Computed values

bare Mo(110), reaction AlMe* → Al* + Me* (further dissociation; following AlMe3 → AlMe2* + Me* and then AlMe2* → AlMe* + Me*; the grafted Al is bonded to four Mo of the surface), 1.12 nm² cell by transition-state theory on rev-vdW-DF2//r²SCAN+rVV10 (remark: not checked against measurements) -> log10[k(100 °C)/s⁻¹] 2.2, log10[k(200 °C)/s⁻¹] 4.2, log10[k(300 °C)/s⁻¹] 5.5, log10[k(400 °C)/s⁻¹] 6.4
Mg substituting for Mo at the (112)[1-10] symmetric tilt grain boundary in C11b MoSi2, 2.44 solute atoms per nm² by PBEsol + Landauer transport (remark: the same calculation in r2SCAN missed its lab check on pure metals' clean boundaries; may not be converged; sensitive to the cell, as the crystal has few channels) -> excess specific resistance relative to the clean boundary -2.3 fΩ m², AR 11.4 fΩ m², mean reflection coefficient for electrons 62.1 %, Landauer conductance per unit area 0.05464 ×10¹⁵ S/m²